According to r2SCAN meta-GGA, F on S's site in 2H-MoS2 (P63/mmc) (2H polytype, at the measured lattice, charge +1) (remark: such values missed their lab check, which had only other elements) has an initial-state contribution to the Mo 3d XPS binding-energy shift from the pristine crystal, averaged over 3 atoms 2.2 Å from the defect centre of 0.75 eV, a S 2p initial-state CLS (binding-energy scale, perfect-crystal reference) of one atom at a distance of 2.8 Å from the defect centre of 0.46 eV, an initial-state contribution to the S 2p XPS binding-energy shift from the pristine crystal, averaged over 6 atoms 3.2 Å from the defect centre of 0.43 eV, an initial-state contribution to the S 2p XPS binding-energy shift from the pristine crystal, averaged over 3 atoms 3.8 Å from the defect centre of 0.15 eV, an initial-state contribution to the Mo 3d XPS binding-energy shift from the pristine crystal, averaged over 2 atoms 3.8 Å from the defect centre of 0.41 eV and an initial-state contribution to the S 2p XPS binding-energy shift from the pristine crystal, averaged over 5 atoms 4.2 Å from the defect centre of 0.51 eV.